Simulation summary

| Formula | Space group | Functional | Average DOS within approximately ±0.2 eV of the Fermi level [states/eV per atom] | Average electron speed at the Fermi level [10⁵ m/s] | Polarization-averaged intraband plasma energy [eV] | Orientationally averaged ρλ figure of merit [10⁻¹⁶ Ω m²] |
|---|---|---|---|---|---|---|
| orthorhombic WAg2Cu | Pmmm | DFT-PBEsol | 0.576 | 4.171 | 5.028 | 11.69 |